DFT results

We ran PBEsol on the band of the symmetric Si-Cl stretch of Cl bonded to Si (one mode per cell) at the reacting site after the step SiH2Cl2(g) → SiHCl2* + H* (at the two atoms of one dimer (bare Si and bare C)) on Si(001)-2×1 surface without adsorbates (cell covering 2.4 square nanometres) (remark: not checked against measurements; the product may have lower forms) and found that its infrared intensity per cell for polarization perpendicular to the surface is 14 km/mol.
We ran r2SCAN+rVV10 on the band of the antisymmetric Hf-O stretch of O bonded to three Hf (mixed with the skeletal bend at Hf bonded to Cl and four O; Hf-O stretch of O bonded to two Hf; the 2nd highest in wavenumber of 3 such; one mode per cell) at the reacting site after the step O-H* + (O)2HfCl2* → (O)3HfCl* + HCl (earlier: HfCl4 binds at O-H and loses Cl as HCl, then the grafted group loses Cl as HCl to another O-H; one surface proton had also moved) on OH-terminated monoclinic HfO2(001) (7.6 bridging OH nm⁻²) (cell covering 1.1 square nanometres) (remark: the product may have lower forms) and found that its bond length averaged over the stretching bonds is 2.090 Å and its Cartesian interatomic force constant along the bond is 6.5 eV/Å².
We ran ωB97M-V/SMD//B3LYP-D4 on the first-formed intermediate in the aqueous reaction of H3PO4 with the SiO2 model cluster SiF3-OSi(OH)3 that cleaves the silicon–oxygen bond (1 further explicit water, etchant at 1 mol/L, associative path; at this point: adduct) and found that its WBI of the Si–O bond to the leaving group is 0.68, its net atomic charge of the silicon centre from intrinsic atomic orbitals is 2.04 e and its IAO charge q(O) of the leaving atom is -1.02 e.
When Ge–Ge scission by F⁻ in aqueous media (germanium modeled as the GeH2(GeH3)–GeH3 cluster) (explicit solvation by 2 extra waters, 1 molar etchant, direct channel, not via an adduct) is calculated with PBE0-D3(BJ)/SMD//B3LYP-D4 (remark: this method missed its lab check; no saddle was found, so a constrained structure stands in for it; in ωB97M-V/SMD it lies below a neighboring minimum, so is no barrier from that side), the relative Gibbs free energy of TS1 (Ge-F bond making, Ge-Ge bond breaking, 25 °C, separated reactants = 0) is 128.7 kJ/mol.